DFT-r2SCAN predicts that Sc4NiZnGa2 (space group R-3m) has a worst-axis resistivity scaling figure of merit ρ_0 × λ of 19.9 ×10⁻¹⁶ Ω m².
r2SCAN+rVV10 predicts that Ba2GeS4 (space group P2_1/m) has an elastic tensor component C11 of 57.9 GPa, an elastic tensor component C12 of 15.7 GPa, an elastic tensor component C13 of 28.7 GPa, an elastic tensor component C22 of 69.6 GPa, an elastic tensor component C23 of 19.6 GPa and an elastic tensor component C33 of 67.1 GPa.
DFT-r2SCAN predicts that Cd2OS (space group P3m1) has a volume-normalized absorption cross section of a small nanosphere in water (400–700 nm) of 5.5 μm²/μm³ and a volume-normalized absorption cross section of a small nanosphere in water (700–1350 nm) of 2.5 μm²/μm³.
r2SCAN+rVV10 gives RbSrNpCl6 (space group P-31c) a distance between the nearest neptunium and chlorine atoms of 2.75 Å, a distance between the nearest strontium and chlorine atoms of 2.88 Å and a distance between the nearest rubidium and chlorine atoms of 3.25 Å.
DFT-r2SCAN gives NbIr2Zn (space group I4/mmm) a worst-axis resistivity scaling figure of merit ρ_0 × λ of 31.7 ×10⁻¹⁶ Ω m².
DFT-r2SCAN predicts that HfZr2Pd (space group P4/mmm) (remark: metallic, and in good metals electrons carry most of the heat) has an electron thermal conductivity k_e at 300 K (WF law) of 16 W/m·K, a ratio of bulk to shear moduli (K/G) of 2.57, a longitudinal wave velocity of 4.41 km s⁻¹, a transverse sound velocity of 2.23 km s⁻¹, an average elastic wave velocity v_m of 2.50 km s⁻¹, a T_Debye of 272 K and a minimum phonon thermal conductivity of 0.66 W/m·K.
r2SCAN+rVV10 gives CuGaCr4Te8 (space group F-43m) a net magnetic moment μ of 0.85 μ_B/atom.
DFT-r2SCAN predicts that Pd3Bi2 (space group Ibam) has an ε_2^inter(3 eV) of 13 and an ε_2^inter(5 eV) of 6.0.
DFT-r2SCAN gives PbBi2MgO6 (space group R3) a VB1–VB2 splitting of 0.08 eV.
r2SCAN+rVV10 gives C4H6CaN6O8P2 (space group P2_1/c) a mean Ca Bader volume of 11.7 Å³, a mean C Bader volume of 4.3 Å³, a mean P Bader volume of 3.2 Å³, a mean O Bader volume of 18.9 Å³, a mean N Bader volume of 15.7 Å³ and a mean H Bader volume of 2.6 Å³.
DFT-r2SCAN predicts that La2Cu3AuSn4 (space group P-4m2) has a mean net atomic charge of La from Bader analysis of 1.53 e, a mean net atomic charge of Cu from Bader analysis of -0.40 e, a mean net atomic charge of Au from Bader analysis of -1.05 e and a mean net atomic charge of Sn from Bader analysis of -0.20 e.
DFT-r2SCAN gives SrAu3In4 (space group P4/mmm) a reflectivity for light of wavelength 450 nm of 62 %, a reflectivity for light of wavelength 550 nm of 65 %, a reflectivity for light of wavelength 633 nm of 63 % and a reflectivity for light of wavelength 650 nm of 63 %.